interstitial O in amorphous In-Ga oxide (In:Ga = 1:1) (at a site where it rests at charge 0 as a peroxide ion, with O bonded to Ga at 1.90 Å, In at 2.18 Å, In at 2.53 Å, and O bonded to In at 2.13 Å, In at 2.43 Å, Fermi level at the conduction band minimum, against ½O2) was studied in DD-PBE0 (remark: a learned potential made the glass; not checked against measurements, and a related check on crystals missed; a single hole may be bound too weakly; one site in one model), where its ΔEf (charge -1) equals -0.01 eV.

Within rev-vdW-DF2, loss of one Br atom from adsorbed CH3Br to the surface, forming CH3* and Br*, on Si-terminated NbSi2(10-12) is found to have a C–Br distance in the transition state, breaking bond of 2.66 Å, an absolute value of the transition-state imaginary frequency, frozen slab of 250 1/cm, a net QTAIM charge on the adsorbate in the transition state of -0.43 e and a zero-point energy correction to the forward activation energy of -0.10 eV.

Within DFT (r2SCAN), an O atom (bonded to 2 In and 1 Ga; to 2 In and 2 Ga without the defect; 2.58 Å from the defect) at an O vacancy (charge +2; the missing O was bonded to 2 In and 2 Ga; nearest metals Ga at 2.2 Å, In at 2.6 Å, In at 2.7 Å, Ga at 2.7 Å and Ga at 3.4 Å) in amorphous ternary oxide containing indium and gallium in a mole ratio of 2 to 1 (remark: such values missed their lab check; a learned potential made the glass; the sign means little, as η is near 1) is found to have a ¹⁷O quadrupolar coupling constant C_Q of 4.17 MHz and an electric field gradient asymmetry parameter of 0.95.

Within DFT (PBEsol), diffusion of self-interstitial Ni in the plane of the Σ3 (111)/[1-10] symmetric tilt GB in NiAl (CsCl prototype) (remark: not checked against measurements) is found to have an energy barrier to migration along [1-10] of 1.94 eV, an energy barrier to migration along [11-2] of 1.94 eV, a migration barrier along the easiest direction, referenced to bulk of 1.74 eV and a migration barrier in the easiest direction minus the bulk's, plus the segregation energy of -1.79 eV.

polar orthorhombic (Pca21) HfO2 ((101) epitaxial film, 0% biaxial strain, polarization reversal of 32 formula units along the lowest path found without constraints) was studied in r²SCAN+rVV10, where its volume per cation site (TS) equals 32.95 Å^3 and its theoretical energy band gap (at the transition state) equals 5.0 eV.

the aqueous equilibrium [WO(C2O4)(OH)2(H2O)] + C2H2O4 ⇌ [WO2(C2HO4)(C2H2O4)(OH)(H2O)] (ligand, in any protonation state: oxalate) was studied in ωB97M-V/SMD//B3LYP-D4 with no outer waters (remark: not checked against measurements, and ωB97M-V/SMD's mean absolute error on binding constants is 8.1 log units), where its base-10 logarithm of the equilibrium constant at 25 °C equals -7.3 and its standard free energy of reaction (ΔG°_r, 25 °C) equals 41.7 kJ mol⁻¹.

CH3 adsorbed on Al/Rh-terminated RhAl(110) was studied in detailed balance with unit sticking on r²SCAN+rVV10//rev-vdW-DF2 (remark: the same calculation in rev-vdW-DF2 missed its lab check on binding energies), where its log10 of the desorption rate constant in s⁻¹ at 200 °C equals -3.0, its log10 of the desorption rate constant in s⁻¹ at 300 °C equals 0.4 and its log10 of the desorption rate constant in s⁻¹ at 400 °C equals 2.7.

CH2CCC adsorbed on Ni/Si-terminated NiSi(111) precovered with 13.0 Si per nm² (1.16 nm² cell) was studied in rev-vdW-DF2 (remark: the surface itself rearranges), where its q_Bader(ads) equals -3.32 e, its ΔWF on adsorption equals -0.04 eV and its top harmonic vibrational frequency of the adsorbed species equals 2967 1/cm.

the surface reaction HCOOH_ads → COOH_ads + H_ads on single-crystal Ir(211) was studied in RPBE//rev-vdW-DF2 (remark: not checked against measurements), where its reaction energy relative to isolated adsorbed species, without coadsorbate interactions equals -0.99 eV.

Within DFT (r2SCAN), HfO2:Ba (Pca2₁, 3.12% cation-site substitution, 1.56% of O sites vacant for charge balance) (ε = -2% (biaxial), (111) film, Hf31BaO63 SQS supercell, uniform P reversal, oxygen moving across the cation planes via a Pbcm structure) (remark: the same calculation in r2SCAN+rVV10 missed its lab check; real films switch at far lower fields) is found to have a homogeneous-switching coercive field from the path's steepest slope, forward of 18.7 MV/cm and an intrinsic switching field from the maximum slope of the energy path, backward of 21.6 MV/cm.

An In atom (bonded to 5 O; 3.39 Å from the defect) at interstitial H (charge +1; as a hydroxyl; nearest metals Ga at 2.4 Å, Zn at 2.5 Å, In at 2.5 Å, Zn at 2.7 Å and In at 2.7 Å) in amorphous oxide with a metal composition of In:Ga:Zn = 4:2:3 was studied in DFT (r2SCAN) (remark: not checked against measurements; a learned potential made the glass; without the cell's charged background, about 0.2 eV higher per unit of positive charge; with the core hole its sign may differ), where its initial-state ΔBE(In 1s) vs. the In mean in the defect-free film equals 0.44 eV and its initial-state In 1s core-level binding energy shift relative to the same atom in the defect-free structure equals 0.12 eV.

An In atom (bonded to 4 O and 1 H; to 5 O without the defect; 1.78 Å from the defect) at interstitial H (charge -1; as H on metal; nearest metals Zn at 1.7 Å, In at 1.8 Å, Ga at 2.5 Å, Zn at 3.3 Å and Zn at 3.3 Å) in amorphous InGaZnO4 cooled from the melt at 270 K/ps was studied in DFT (r2SCAN) (remark: not checked against measurements; a learned potential made the glass; usually not the lowest form at this charge; without the cell's charged background, about 0.2 eV higher per unit of positive charge; with the core hole its sign may differ), where its initial-state ΔBE(In 1s) vs. the In mean in the defect-free film equals 0.09 eV and its initial-state In 1s core-level binding energy shift relative to the same atom in the defect-free structure equals 0.11 eV.